Computed values

[MACE-MPA-0 (machine-learned potential)] Zr8Sn in I4/mmm: ΔH_f = -0.14 eV/atom